{"formula": "Fe1.5Cr0.5O3", "sg": "R-3c", "case": "random alloy", "xc": "HSE", "calculated band gap [eV]": 3.08}
{"formula": "Pb0.625V0.375O", "sg": "P4/nmm", "case": "random alloy", "xc": "r2SCAN+rVV10", "remark": "The cell didn't keep the structure that is given, since its atoms moved up to 1.7 Å from their sites, so its values are those of a distorted form", "average length of the lead–oxygen bonds in this structure [Å]": 2.44, "average length of the vanadium–oxygen bonds in this structure [Å]": 1.96}
{"formula": "CuPdOSe", "sg": "P4/nmm", "case": "(100) slab, CuPdOSe-terminated, with CuPdOSe beneath", "xc": "r²SCAN", "mean in-plane tensile surface stress [N/m]": 0.6}
{"formula": "Zn0.933Sn0.067S", "sg": "F-43m", "case": "disordered solid solution", "xc": "r²SCAN", "remark": "The cell didn't keep the structure that is given, since its atoms moved up to 1.4 Å from their sites and the atoms of one kind of site moved 0.31 Å together, so its values are those of a distorted form", "average length of the zinc–sulfur bonds in this structure [Å]": 2.34, "average length of the tin–sulfur bonds in this structure [Å]": 2.74}
{"formula": "ullmannite-type BiIrS", "case": "Cl at the S position (ClS), at the defect's most favorable μ limit", "xc": "r2SCAN with HSE06 band edges", "remark": "further charges may be stable", "formation energy in the +1 charge state with the Fermi level at the valence band maximum [eV]": 0.69, "formation energy in the 0 charge state with the Fermi level at the valence band maximum [eV]": 2.08}
{"formula": "YSc2Te4", "sg": "C2/m", "case": "(20-1) slab, Te-terminated, with Sc beneath", "xc": "r2SCAN+rVV10", "shift of the outer Te atoms toward the vacuum, relative to the slab midplane [Å]": 0.05}
{"formula": "C10H8Cl2Cu2N2", "sg": "P21/c", "xc": "HSE", "calculated band gap of the monolayer [eV]": 1.42}
{"formula": "Sc4AsSe4", "sg": "I4/m", "case": "(001) surface, ending in Sc4AsSe4 over Sc4AsSe4", "xc": "r²SCAN", "surface energy σ [J/m²]": 0.42}